Formula	Symmetry	System	Method	Remark	Classical hole capture barrier at charge -2 from the configuration coordinate diagram [eV]	Marcus barrier height for hole trapping at the defect with charge -2 [eV]
bixbyite In2O3	Ia-3	vacancy of In, on the In site with 6 O neighbours at a mean 2.19 Å, net spin 0 μB at charge -1 and 1 μB at charge -2, in a metastable form at charge -1	DD-r²SCAN	one charge is never the lowest (negative U); a lower electronic state was found; the carrier changes its orbital on the way; the host also self-traps holes; such barriers missed their lab check, and real ones can be far lower	0.10	0.11